Simulation summary

Compound	Space group	Method	Remark	Lowest optical phonon at the zone centre (negative if imaginary) [cm⁻¹]
FeCoSi	P-62m	PET-OMat-S (machine-learned potential)	-	162.3
Y3Cu2Zn4	C2/m	PBEsol	-	27.33
BaIrPtGa2	P4/nmm	PET-OMat-S (machine-learned potential)	-	50.38
Mg4La2PtAg	Amm2	PET-OMat-S (machine-learned potential)	-	49.10
TeAsCl	P6_3mc	PET-OMat-S+D3(BJ) (machine-learned potential)	-	25.82
TiSiNbGe3	C2	PBEsol	-	111.5
PtPd4Cu4	I4/mmm	PET-OMat-S (machine-learned potential)	-	87.54
Fe4CoAl	P4/mmm	EAM (force field)	doubtful: it relaxed to a cell whose proportions differ from the given one's by over 8%	126.0
ZrCoCu2	I4/mmm	EAM (force field)	doubtful: it relaxed to a cell whose proportions differ from the given one's by over 8%	138.4
Ta2WMo8	C2/m	EAM (force field)	-	99.77
Mg3La4Sc	P4/mmm	PBEsol	-	50.15
VSnS4	Imma	MACE-MPA-0 (machine-learned potential)	-	-60.66
BaAsF	Cmcm	PBEsol	-	79.24
SrCaGe	P4/nmm	PBEsol	-	48.60
Mg4Pt2GaGe	P-6m2	PBEsol	-	66.85
YFePdSi2	I-4m2	PBEsol	-	148.5
NbS2H	R3m	rev-vdW-DF2	-	250.0
W2Co3Pt4	C2/m	PBEsol	-	82.95
SrV2O6	C2/c	PET-OMat-S (machine-learned potential)	-	26.89
ordered Mg0.5Cd0.25Hg0.25Se	Cm	PET-OMat-S (machine-learned potential)	-	27.82
Fe2Al	I4/mmm	PBEsol	doubtful: it relaxed to a cell whose proportions differ from the given one's by over 8%	241.8
La3Rh2In3	P-62m	PET-OMat-S (machine-learned potential)	-	49.16
CuMoO4	Cmcm	PET-OMat-S (machine-learned potential)	-	47.51
ordered Cd0.8Zn0.2S0.2Te0.8	Imm2	PBEsol	-	28.20
Ti4Ru5Ga	P4/mmm	PBEsol	-	68.42
TiCu2	P6/mmm	PET-OMat-S (machine-learned potential)	-	80.59
Sr2Mg6Zn3	P-62m	PBEsol	-	74.47
Au4Al3	I4/mmm	EAM (force field)	doubtful: it relaxed to a cell whose proportions differ from the given one's by over 8%	40.53
Fe4CoAl2	R-3m	PBEsol	-	170.1
Ta5Cu	C2/m	SevenNet-l3i5 (machine-learned potential)	doubtful: it relaxed to a cell whose proportions differ from the given one's by over 8%	62.24
ScFeCo2Sb2	Pmn21	MACE-MPA-0 (machine-learned potential)	-	71.22
ordered MoSe1.5Te0.5	Pm	rVV10	-	97.37